Calculated properties

| formula | space group | system | functional | electronic DOS in a window of about ±0.4 eV centered on the Fermi energy [states/eV per atom] |
|---|---|---|---|---|
| TaNb2CN2 | P3m1 | B substituting for C (site 1 of 2), 1 in 8 | hybrid DFT (HSE06) | 0.243 |